Calculated properties

Task: estimate the the RPA on the rivals' mixture (on r2SCAN's orbitals) result for SrNi$_{4}$Sn$_{2}$ (space group I4/mcm).
Answer: RPA energy with respect to decomposition products -28 meV per atom